With optPBE-vdW, we obtain for monoclinic Mg4AsPN6 [Cm, No. 8] a V/N of 11.7 Å3/atom.
Calculations on hexagonal KAgF2 [P63/mmc, No. 194] with vdW-DF-cx yield a V/N of 16.7 Å3/atom.
With r2SCAN0+SOC, we obtain for tetragonal NaHg2GaS4 [I-42m, No. 121] a V/N of 24.0 Å3/atom.
With r2SCAN+SOC, we obtain for Pb2Sn2SSe3 [Pmm2] (+0.75% uniaxial strain along [010]) a V/N of 28.1 Å3/atom.